Calculated properties

Crystal; Space group; Case; Functional; Remark; Result
rock-salt magnesia; -; Mg-site Ag, charge +1, spin 1, about Oh symmetry; r2SCAN on HSE06 geometries; -; "total silver spin population 0.75 electrons; total magnesium spin population 0.01 electrons; total oxygen spin population 1.23 electrons"
the aqueous cleavage of the W-O bond of WO2(OH)-OWO2OH (a cluster model of WO3) by HF2⁻; -; 2 further explicit waters, etchant at 1 mol/L, a path on which the metal first binds the new group; ωB97M-V/SMD//B3LYP-D4; "this method missed its lab check; includes the metal's uptake of water; the metal may hold too few waters; forms with a further bridge, which can be much lower, were left out"; "electronic energy ΔE of the prereaction complex referenced to the free reactants -118.2 kJ mol⁻¹; ΔE‡_el (separated reactants → TS1, W-F bond formation) -113.2 kJ mol⁻¹; electronic energy of INT1 (scissile bond intact, new group other than water bound to the metal) relative to the isolated reactants -139.0 kJ mol⁻¹; ΔE(TS2) relative to separated reactants, W-F bond formation with H transfer -122.7 kJ mol⁻¹; ΔEel of INT2 vs. separated reactants (scissile bond intact, new non-aqua ligand on the metal) -181.4 kJ mol⁻¹; electronic energy of the exit-channel complex relative to the separated-reactant asymptote -149.0 kJ mol⁻¹"
HZO; Pc; H at an interstitial site complexed with Hf-site Ti, polar orthorhombic phase, Hf and Zr in alternate (001) planes, charge -2, spin 1/2, about C1 symmetry, nucleus: O with 1 Ti at 2.13 Å, 2 Zr at 2.14 to 2.25 Å and 1 Hf at 2.23 Å, 2.13 Å from the atom with the most spin; r2SCAN on HSE06 geometries; in a test radical the isotropic part was over 25% off the all-electron value; "¹⁷O isotropic hyperfine coupling constant 0.88 MHz; electron–nuclear dipolar coupling constant T for ¹⁷O (A∥ = A_iso + 2T) -1.88 MHz"
the aqueous cleavage of the Al-N bond of AlCl2(H2O)-NH2 (a cluster model of AlN) by HBr; -; 3 further explicit waters, etchant at 1 mol/L, its parts already together, a path on which the metal first binds the new group; PBE0-D3(BJ)/SMD//B3LYP-D4; "this method missed its lab check; the metal has fewer neighbors than in many solids, so may react far more easily than its film; the metal may hold too few waters; ωB97M-V's barriers on metals are below measured ones"; "Gibbs energy of activation at 25 °C taken as the largest increase from the reactants or any preceding minimum 92.3 kJ mol⁻¹; per-bond log10 TST rate (rate in s⁻¹) for 1 M preassociated etchant at T = 25 °C -3.4"